DFT results

Formula, Theory, γ_int [J/m2]
ZrNi/β-Ga₂O₃(-201) interface, r2SCAN meta-GGA, -3.91